Simulation summary

Calculations on tetragonal LaVO4 (100) (3.8 Å thick) with DFT-PBE yield an ionisation energy of 6.8 eV.